{"compound": "ordered MoTe0.5SeS0.5", "space_group": "P3m1, #156", "method": "r2SCAN+rVV10", "minimum molybdenum–sulfur bond distance d_min [angstrom]": 2.44, "minimum molybdenum–selenium bond distance d_min [angstrom]": 2.53, "minimum molybdenum–tellurium bond distance d_min [angstrom]": 2.69}
{"compound": "Ca2ZnSbP", "space_group": "P21/m, #11", "method": "r2SCAN+rVV10", "n(P 3p) per atom summed over filled states": 4.9, "phosphorus 3p band centre (filled states only, valence band top at zero) [eV]": -2.16}
{"compound": "Na3U2VS6", "space_group": "C2/m, #12", "method": "DFT (r2SCAN)", "hole effective mass along a [m₀]": 3.7, "m*_h,b [m₀]": 8.1}
{"compound": "Y2IrPd", "space_group": "Fm-3m", "method": "DFT (r2SCAN)", "calculated fundamental gap including spin–orbit effects [eV]": 0.00}
{"compound": "C10H8F5O4Re", "space_group": "P-1, #2", "method": "r2SCAN+rVV10", "minimum hydrogen–carbon bond distance d_min [angstrom]": 1.09, "minimum carbon–fluorine bond distance d_min [angstrom]": 1.33, "first-neighbor distance r(C–C) [angstrom]": 1.38, "minimum carbon–oxygen bond distance d_min [angstrom]": 1.46, "minimum rhenium–oxygen bond distance d_min [angstrom]": 1.70}
{"compound": "AgGa(SeO3)2", "space_group": "Pnma", "method": "r2SCAN with spin–orbit coupling", "VB spin splitting [meV]": 0.00, "linear spin-splitting coefficient for holes [eV Å]": 0.00, "CB spin splitting [meV]": 0.00, "spin-splitting parameter α of the conduction band [eV Å]": 0.00}
{"compound": "V2CoPt6", "space_group": "Fmmm", "method": "DFT (r2SCAN)", "average Bader volume per V atom [Å^3]": 8.8, "average Bader volume per Co atom [Å^3]": 10.1, "average Bader volume per Pt atom [Å^3]": 17.0}
{"compound": "CuS2", "space_group": "Pa-3, #205", "method": "DFT (r2SCAN)", "V_zz at the Cu nucleus [×10²¹ V/m²]": 0.33, "asymmetry parameter η of the Cu EFG tensor": 0.00, "modulus of the copper nuclear quadrupole coupling e²Qq/h [MHz]": 1.75, "max. NQR freq. (Cu) [MHz]": 0.877, "V_zz at the S nucleus [×10²¹ V/m²]": 17.8, "asymmetry parameter η of the S EFG tensor": 0.00}
{"compound": "La2Cu4ZnSi3", "space_group": "P-4m2, #115", "method": "DFT (r2SCAN)", "n(La 5d) per atom summed over filled states": 2.5, "centroid of the occupied La 5d PDOS (E_F = 0) [eV]": -2.58, "n(La 4f) per atom summed over filled states": 0.2, "centroid of the occupied La 4f PDOS (E_F = 0) [eV]": -1.97, "n(Cu 3d) per atom summed over filled states": 9.7, "centroid of the occupied Cu 3d PDOS (E_F = 0) [eV]": -3.49}
{"compound": "Hf3CuGa3", "space_group": "C2/m, #12", "method": "DFT (r2SCAN)", "n(Hf 5d) per atom summed over filled states": 3.0, "centroid of the occupied Hf 5d PDOS (E_F = 0) [eV]": -1.95, "n(Cu 3d) per atom summed over filled states": 9.6, "centroid of the occupied Cu 3d PDOS (E_F = 0) [eV]": -3.61, "n(Ga 4s) per atom summed over filled states": 1.1, "centroid of the occupied Ga 4s PDOS (E_F = 0) [eV]": -6.99}
{"compound": "RhPd2Cu5", "space_group": "I4/mmm, #139", "method": "DFT (r2SCAN)", "elastic stiffness constant C11 [GPa]": 297, "elastic stiffness constant C12 [GPa]": 68.8, "elastic stiffness constant C13 [GPa]": 168, "elastic stiffness constant C33 [GPa]": 201, "elastic stiffness constant C44 [GPa]": 102, "elastic stiffness constant C66 [GPa]": 9.9}
{"compound": "Ti4Mo2Au3C3", "space_group": "C2/c", "method": "DFT (r2SCAN)", "ω_p [eV]": 2.36, "root-mean-square Fermi velocity [×10⁵ m/s]": 2.52, "ρ·λ [×10⁻¹⁶ Ω m²]": 24.5, "lowest plasma frequency ω_p [eV]": 1.40, "largest principal plasma frequency [eV]": 2.76, "ρλ product along the best axis [×10⁻¹⁶ Ω m²]": 18.9}
{"compound": "Na2LiBr3", "space_group": "Immm", "method": "hybrid DFT (HSE06)", "calculated direct band gap [eV]": 5.63, "calculated fundamental gap including spin–orbit effects [eV]": 5.45, "calculated minimum direct band gap with spin-orbit coupling [eV]": 5.45}
{"compound": "La2GeNbN5", "space_group": "Cmc21, #36", "method": "DFT (r2SCAN)", "E(VB) − E(VB−1) [eV]": 0.00}
{"compound": "Zn4InAs3", "space_group": "R-3m", "method": "DFT (r2SCAN)", "ρλ figure of merit along the worst transport axis [×10⁻¹⁶ Ω m²]": 74.4}
{"compound": "Rb2NaEuF6", "space_group": "I4/m, #87", "method": "DFT (r2SCAN)", "calculated direct band gap [eV]": 0.88}